First-principles data

Crystal, Space group, Method, Density [g/cm³], Energy above competing phases [meV/atom], Cohesive energy [eV/atom], States at Fermi level [per eV per atom]
Ga4 Nb5, P6_3/mcm, PBE, 8.16, 8, 5.40, 0.44